Calculated properties

S3 Se1 Sn2 (No. 10) | hybrid DFT (HSE06) | calculated band gap: 1.7 eV
Al1 N2 Sc1 (No. 12) | BLYP | calculated band gap: 0.7 eV
Al3 As1 P2 (No. 119) | DFT (PBE) | calculated band gap: 1.5 eV
Se1 Te3 W2 (No. 156), uniaxial strain ε = +1.2% along [11-20] | PBE0 | calculated band gap: 1.8 eV
Co2 Rh1 Ru1 (No. 65) | RPBE | calculated band gap: 0.0 eV
HfZr2VN4 (Pmm2), spins alternating (001) planes | DFT (PBE) | calculated band gap: 0.0 eV
Al3 Ga1 In2 N6 (No. 8), under biaxial strain of -0.75% in the (001) plane | DFT (PBE) | calculated band gap: 1.9 eV
aluminum niobate (AlNbO<sub>4</sub>) (No. 14), at 9 GPa | PW91 | calculated band gap: 1.6 eV
InAl2N3 (P63mc), +2.25% shear strain between [1-100] and [0001] | DFT (r2SCAN) | calculated band gap: 1.7 eV
Sr2HfSnO6 (P4/mmm) | DFT (PBE) | calculated band gap: 2.4 eV
Hf1 Si4 Zr3 (No. 51) | DFT (LDA) | calculated band gap: 0.0 eV
AuBiAsBr (R3m) | HSE06@PBE | calculated band gap: 0.9 eV